Calculations on oxygen interstitial close to the amorphous Al₂O₃/amorphous InGa₃Zn₂O₈ interface (depth of 0.2 Å in amorphous InGa₃Zn₂O₈ from interface 1, 1 O neighbor(s) in charge state +2, 2 Ga and 2 Zn neighbor(s) in charge state -2) with HISS (remark: one site in one model; the defect moves or rebonds away from this site; its depth differs with its charge; the same calculation in HSE06 missed its lab check) yield a trap energy ET − EV for the 0/-2 transition, with respect to the a-InGa₃Zn₂O₈ valence band of 2.51 eV.
With HSE06, we obtain for near-interfacial V_O defect with one S atom added, a-HfO₂ on a-InGa₃Zn₂O₈ (z = 0.2 Å into amorphous HfO₂, with z = 0 at interface 1) (remark: one site in one model; the glass itself may hold the carrier; the passivant doesn't stay bonded at the defect; the defect moves or rebonds away from this site; includes a wider rearrangement of the stack; an unsure charge correction; this method missed its lab check) a trap energy ET − EV for the +6/+4 transition, with respect to the a-InGa₃Zn₂O₈ valence band of 2.60 eV.